DFT results

Formula & Symmetry & Case & Method & Result \\
\hline
MgZn2O3 & P21 & La substituting for Mg, 1 in 4 & DFT (PBE) & a 3.382 Å; unit-cell parameter b 5.391 Å; cell parameter along the c axis 8.829 Å; ⟨d⟩ from the doped site to its 4 NNs 2.270 Å; volume change per atom 6.766 % \\
Ti3AlC & Pm-3m & - & DFT-LDA & density of states N(E) averaged over approximately E$_F$ ± 0.4 eV 0.701 states/eV per atom \\
In2GaB3N3P3 & P31m & - & PET-OMat-S+D3(BJ) (machine-learned potential) & shear modulus (VRH average) 85.71 GPa; VRH Young's modulus 213.5 GPa; C$_{11}$ 268.4 GPa; C$_{12}$ 71.34 GPa; C$_{13}$ 53.17 GPa; C$_{33}$ 374.8 GPa \\
AuAg$_3$ & #59 & - & DFT (PBEsol) & density of states N(E) averaged over approximately E$_F$ ± 0.2 eV 0.242 states/eV per atom \\